Calculated properties

intermetallic Fe3Co2Ni in Cmmm
functional: PET-OMat-S (machine-learned potential)
bulk modulus: 171 GPa

tellurium in Pm-3m
functional: PBE+D3
bulk modulus: 55 GPa
experiment: Te (trigonal, P3121): bulk modulus 22 GPa

BaPbAlTaO6 in F-43m
functional: revPBE
bulk modulus: 157 GPa

K4Br3Cl in Im-3m
functional: GGA-PBE
bulk modulus: 17 GPa

Sn4Si3GeO16 in Immm
functional: GGA-PBEsol
bulk modulus: 233 GPa

Ga2Al3As2Sb2P in Cm
functional: PET-OMAD-S (machine-learned potential)
bulk modulus: 60 GPa

FeCu3 in P4/mmm
functional: GGA-PBE
bulk modulus: 143 GPa

Zn4MgS4Se in R3m
functional: PET-MAD-S 1.6 (machine-learned potential)
bulk modulus: 68 GPa

Si4Ge2CSn in P3m1
functional: PET-MAD-S 1.6 (machine-learned potential)
bulk modulus: 84 GPa

Cs3RbSe6 in Cm
functional: MACE-MPA-0 (machine-learned potential)
remark: doubtful: it relaxed to a cell whose proportions differ from the given one's by over 8%
bulk modulus: 11 GPa

Si3GeC4 in P-43m
functional: r²SCAN
bulk modulus: 220 GPa

TiZrSrBaO6 in F-43m
functional: rigid-ion Morse (force field)
bulk modulus: 171 GPa

WReCo2P2 in Pmn21
functional: SevenNet-l3i5 (machine-learned potential)
bulk modulus: 254 GPa

intermetallic Mn2FeCoNi12 in I4/mmm
functional: PET-OMat-S (machine-learned potential)
bulk modulus: 173 GPa

Ta2AsP in Imm2
functional: GGA-PBE
bulk modulus: 190 GPa

vanadium cobalt silicide (VCoSi) in F-43m
functional: GGA-PBEsol
bulk modulus: 209 GPa

intermetallic RhCo2 in P-3m1
functional: GGA-PBE
bulk modulus: 216 GPa

MgCd3SSe3 in R3m
functional: SevenNet-l3i5 (machine-learned potential)
bulk modulus: 47 GPa

Cu2Pt2Te3S in I4/mmm
functional: SevenNet-l3i5 (machine-learned potential)
bulk modulus: 107 GPa

intermetallic CoCu in P6_3/mmc
functional: GGA-PBEsol
bulk modulus: 189 GPa

CoNi2Sn2S2 in C2/m
functional: PET-OMat-S (machine-learned potential)
bulk modulus: 79 GPa

intermetallic SrCa3 in Pm-3m
functional: SevenNet-l3i5 (machine-learned potential)
bulk modulus: 14 GPa

rock-salt sodium fluoride in Fm-3m
functional: vdW-DF-cx
bulk modulus: 41 GPa
experiment: bulk modulus 49 GPa (cubic, 293 K, polycrystal average from single-crystal data)

Ga2Al3P4Sb in Cm
functional: PET-MAD-S 1.6 (machine-learned potential)
bulk modulus: 72 GPa

SnGeSi2O8 in C2
functional: GGA-PBE
bulk modulus: 16 GPa

HfZr3Ge4Si4 in C222
functional: PET-OMat-S (machine-learned potential)
bulk modulus: 118 GPa

Cd3ZnTe2Se2 in Fmm2
functional: GGA-PBE
bulk modulus: 42 GPa

zinc-blende gallium(III) phosphide
functional: PET-OMAD-S (machine-learned potential)
bulk modulus: 78 GPa
experiment: bulk modulus 89 GPa (cubic)

intermetallic Fe2Co4Ni in C2/m
functional: MEAM (force field)
bulk modulus: 200 GPa

potassium rubidium sodium telluride (K3RbNa4Te4) in P-43m
functional: GGA-PBEsol
bulk modulus: 17 GPa

Ga6N5P in Cm
functional: GFN1-xTB (tight binding)
bulk modulus: 86 GPa

titanium tungsten germanide (Ti2WGe6) in C222
functional: PET-MAD-S 1.6 (machine-learned potential)
bulk modulus: 128 GPa